Calculated properties

Within PBEsol, SrMn₂F₆ [No. 162] is found to have a bulk modulus B_0 of 66 GPa.
Within BEEF-vdW, a (0001)-oriented film of Mg₄PdZn₂ (around 7 Å in thickness, indices relative to the ordered structure's axes, outermost Mg exchanged for Cd) is found to have a D(E) averaged from about 0.2 eV below to about 0.2 eV above E_F of 0.426 states/eV per atom.